Computed values

MACE-MPA-0 (machine-learned potential) gives SnTe2 (tin telluride) (space group P-3m1) (remark: doubtful: it includes the strain energy of another functional's geometry) a formation energy from the elements of -0.14 eV/atom.

In the lab, KO3 (I4/mcm) shows a formation enthalpy of -260.2 kJ/mol (298 K). DFT (LDA) gives KO3 (potassium oxide) (space group P21) a formation energy from the elements of -0.83 eV/atom.

DFT-PBEsol gives La2YO3 (lanthanum yttrium oxide) (space group P-3m1) a formation energy from the elements of -3.02 eV/atom.

MACE-MPA-0 (machine-learned potential) predicts that Ba2Ca4HfO8 (barium calcium hafnium oxide) (space group I4/mmm) has a formation energy from the elements of -2.98 eV/atom.

DFT-PBEsol gives the Mg-Rh-In compound Mg2Rh3In (space group Cmmm) a formation energy from the elements of -0.46 eV/atom.

PET-MAD-S 1.6 (machine-learned potential) predicts that the Ca-La-Al compound CaLa2Al2 (space group Cmmm) has a formation energy from the elements of -0.34 eV/atom.

DFT-r2SCAN gives Ru2TaNbN4 (space group P3m1) a formation energy from the elements of -0.29 eV/atom.

MACE-MPA-0 (machine-learned potential) gives Cu3UO4 (space group I4/mmm) (remark: doubtful: it relaxed to a cell whose proportions differ from the given one's by over 8%) a formation energy from the elements of -1.48 eV/atom.